Ta2AlC (P63/mmc), Ag-on-C substitution (Ag_C) by r2SCAN → Ag site moment, m(Ag) 0 μ_B, Ω_rel 20.3 Å3, shortest Ag-Ta interatomic distance 2.46 Å, shortest Ag-C interatomic distance 3.09 Å